crystal; space group; case; theory; remark; result
intermetallic MoNi2Cu; P4/mmm; -; SevenNet-0 (machine-learned potential); doubtful: it relaxed to a cell whose proportions differ from the given one's by over 8%; "stiffness matrix element C44 128.6 GPa; isotropic Poisson ratio (VRH) 0.370; longitudinal wave speed c_L in a polycrystal 6.159 km/s; isotropic aggregate V_S 2.800 km/s; Debye characteristic temperature from elastic data 406.6 K"
CdHgSTe; I212121; neutral V_{Hg}, 32-atom supercell, referenced to the pure elements; DFT-HSE06; doubtful: it includes the strain energy of another functional's geometry; E_f 2.7 eV
intermetallic ScNi4Ga; F-43m; -; DFT-r2SCAN; -; a 6.703 Å
WNiAl; Cmmm; (010) surface, 14.7 Å film; DFT-r2SCAN; -; surface energy per unit area 3.4 J/m²
intermetallic Ir4Al; I4/m; (100) surface, slab thickness = 9.0 Å; DFT-r2SCAN; -; "⟨d_NN⟩ 2.596 Å; film thickness measured between the outermost atomic centers 8.160 Å; minimum distance between any two atoms 2.562 Å"
TaNbMoMn; P4mm; (110) surface, 11.0 Å film; HISS; doubtful: the cells may be in different spin or electronic states, so their differences needn't come from the stated change; work function 4.7 eV
W2Ir5Pt; Amm2; -; DFT-HSE06; -; electronic density of states near the Fermi level (within about 0.4 eV) 0.499 states/eV per atom
L12 PdCu3; Pm-3m; Ta substituting for Cu, 1 in 24; r²SCAN+D3(BJ)-ATM; -; electronic density of states near the Fermi level (within about 0.4 eV) 0.290 states/eV per atom
Sr2GdO4 (strontium gadolinium oxide); Pbam; -; DFT-HSE06; doubtful: it includes the strain energy of another functional's geometry; formation energy per atom -2.7 eV atom⁻¹
TaTi7Si7Ge; Pm; neutral V_{Si} (site 3 of 7), 32-atom supercell, referenced to the pure elements; optB88-vdW; doubtful: it includes the strain energy of another functional's geometry; E_f 1.2 eV
Ga2GeSe; I-42d; (110) surface, slab thickness = 10.1 Å; DFT-HSE06; -; computed band gap 1.3 eV
CsPbCl2Br; Cmmm; Au_{Pb}, 1 out of 6; r²SCAN+rVV10; doubtful; substitution energy 3.2 eV
intermetallic Sc2IrPt3; R-3m; -; DFT-HSE06; -; computed band gap 0.0 eV
MgPtPd4; Cmmm; (100) surface, 7.8 Å film; r²SCAN+SOC; -; computed band gap 0.0 eV
Li4Sr4Bi3Sb (lithium strontium bismuth antimonide); I4mm; -; DFT-HSE06; -; compression modulus 33 GPa
YPdAuIn; F-43m; neutral Pd vacancy, 32-atom cell, from the pure elements; DFT-HSE06; doubtful: it includes the strain energy of another functional's geometry; E_f 1.2 eV